DFT (PBEsol) gives neutral antisite P on the In sublattice in luzonite-type Ga0.75In0.25P (32-atom supercell, elemental reference states) a defect formation energy of 2.21 eV.

PBE+D3(BJ) gives a P-for-S substitution in PtSTe (P3m1) (1 in every 9 substituted) a density of states within about 0.4 eV of the Fermi energy of 0.264 states/eV per atom.